First-principles data

Crystal  Space group  Functional  Result
Ca2Cu2Ag  P4/mbm  DFT-r2SCAN  reflectance dip wavelength 600 nm; reflectance at the local minimum of the reflection spectrum 67 %
Rb2Hg2Te2S  C2/m  r2SCAN+rVV10  energy offset between the first and second valence bands 0.03 eV
Mg6MnFeO8  P4/mmm  r2SCAN+U  largest sphere-integrated spin magnetisation 4.15 μ_B
ScMgZr2  Pmm2  DFT-r2SCAN  ρλ along the worst axis 38.2 ×10⁻¹⁶ Ω m²
Mn4Te3Se  P-6m2  DFT-r2SCAN  calculated minimum direct band gap 1.19 eV; calculated SOC-corrected band gap 0.52 eV
ZnCrVO4  Imma  r2SCAN+U  pressure coefficient of the band gap dE_g/dP -9.3 meV/GPa; calculated V(dE_g/dV) 1.81 eV; calculated dE_g^dir/d ln V 1.24 eV; d ln μ/d ln V of the magnetic moment μ 0.23; K 194 GPa
Sc7Sb  Fm-3m  DFT-r2SCAN  magnetic moment 0.39 μ_B/atom
Zr2Cr4Al3C3  C2/c  DFT-r2SCAN  minimum Cr–C interatomic distance 1.98 Å; minimum Zr–C interatomic distance 2.29 Å; shortest Al–Al distance 2.62 Å
HfTi5In7  Imm2  DFT-r2SCAN  magnetic moment at the Hf site -0.20 μ_B
MgZr3P4  P2/c  DFT-r2SCAN  absorption cross section per particle volume (C_abs/V) for a small sphere immersed in water, 400 to 700 nm 14 μm²/μm³; absorption cross section per particle volume (C_abs/V) for a small sphere immersed in water, 700 to 1350 nm 10 μm²/μm³
KMgBi  P4/nmm  r2SCAN+rVV10  main component Vzz of the EFG tensor at K 0.39 ×10²¹ V/m²; ηQ(K) 0.00; size of the K NMR quadrupolar coupling CQ 0.563 MHz; position of the highest-frequency peak in the potassium NQR spectrum 0.282 MHz; main component Vzz of the EFG tensor at Mg 0.168 ×10²¹ V/m²; ηQ(Mg) 0.00
Tl5U2Br12  C2/m  r2SCAN+U  minimum U–Br interatomic distance 2.76 Å; minimum Tl–Br interatomic distance 3.08 Å